Compound & Symmetry & System & Theory & Remark & Surface formation energy [J m-2] & lab value \\
\hline
Nb$_5$Pd$_4$Au(101) surface & P4/mmm & 11.1 Å thin film & GAM & doubtful: it includes the strain energy of another functional's geometry & 2.29 & - \\
Ca$_2$BiAs(110) surface & P4/mmm & 12.5 Å thin film & r²SCAN & - & 0.50 & - \\
Mg$_2$Ni$_3$P(10$\bar{1}$0) surface & P6$_3$/mmc & 4.2 Å thin film & PBEsol & - & 1.74 & - \\
NbMo(311) surface & Fd$\bar{3}$m & 7.7 Å thin film & PBEsol & - & 3.25 & - \\
BaCuBiSe$_3$(010) surface & P2$_1$/m & 4.2 Å thin film & r²SCAN & - & 0.39 & - \\
NbN(110) surface & I4$_1$md & 5.1 Å thin film & LAK & doubtful: it includes the strain energy of another functional's geometry & 2.58 & - \\
TiMoAl$_2$(100) surface & Imm2 & 12.2 Å thin film & vdW-DF3-opt2 & doubtful: it includes the strain energy of another functional's geometry & 2.24 & - \\
wolframite-type MgMoO$_4$(001) surface & P2/c & 4.9 Å thin film & PBEsol & - & 0.69 & - \\
Mg$_4$Au$_5$Al(101) surface & P4/mmm & 12.7 Å thin film & HISS & doubtful: it includes the strain energy of another functional's geometry & 1.15 & - \\
hcp Ni(11$\bar{2}$0) surface & P6$_3$/mmc & 6.1 Å thin film & MACE-MPA-0 (machine-learned potential) & - & 2.97 & Ni (Fm-3m): mean surface energy 2.28 J/m² (solid-vapor surface) \\
Ti$_2$SnO$_6$(10$\bar{1}$0) surface & P$\bar{3}$1m & 13.0 Å thin film & r2SCAN+D3(BJ)-ATM & - & 2.03 & - \\
NaAuO$_2$(100) surface & Cmcm & 3.6 Å thin film & SevenNet-0 (machine-learned potential) & - & 0.16 & - \\
CdGaAsS(11$\bar{2}$0) surface & R3m & 4.0 Å thin film & HSE06 & - & 0.39 & - \\
AuBiTe(001) surface & P2$_1$3 & 6.9 Å thin film & HSE06 & doubtful: it includes the strain energy of another functional's geometry & 0.18 & - \\
Ta$_3$VW$_4$(110) surface & P4/mmm & 6.7 Å thin film & PBEsol & - & 3.20 & - \\
HfIrCoAl(110) surface & F$\bar{4}$3m & 4.3 Å thin film & HISS & doubtful: it includes the strain energy of another functional's geometry & 2.36 & - \\
FeAs$_4$(110) surface & C2/m & 10.5 Å thin film & r2SCAN+rVV10 & doubtful: it includes the strain energy of another functional's geometry & 1.56 & - \\
Mo$_4$GaGeC$_2$(11$\bar{2}$0) surface & P$\bar{6}$m2 & 4.6 Å thin film & LDA & doubtful: it includes the strain energy of another functional's geometry & 2.55 & - \\
Ta$_2$NbRu(110) surface & Fm$\bar{3}$m & 11.3 Å thin film & HISS+SOC & doubtful: it includes the strain energy of another functional's geometry & 2.89 & - \\
CaBi$_2$O$_4$(010) surface & C2/m & 8.8 Å thin film & r²SCAN & - & 0.89 & - \\
NbSn2 & I4/mcm & (101) surface, 8.6 Å film & LDA & doubtful: it includes the strain energy of another functional's geometry & 1.31 & - \\
Nb$_5$Se$_4$(110) surface & I4/m & 7.0 Å thin film & HSE03 & doubtful: it includes the strain energy of another functional's geometry & 0.74 & - \\
SrMg$_2$Zn$_2$In$_2$(11$\bar{2}$0) surface & R$\bar{3}$m & 4.6 Å thin film & GAM & doubtful: it includes the strain energy of another functional's geometry & 0.49 & - \\
LaAsP(010) surface & P2$_1$/c & 13.4 Å thin film & r²SCAN & - & 0.80 & - \\